First-principles data

- solid Mn(C9H9S)(CO)3, molecular crystal, space group P21/m, 2 formula units per primitive cell: rev-vdW-DF2 (remark: this method missed its lab check on differences between like compounds; probably too high, as the crystal has no thermal expansion or disorder) molar sublimation entropy Δ_subS_m(298 K, 1 bar) 224 J/(mol K)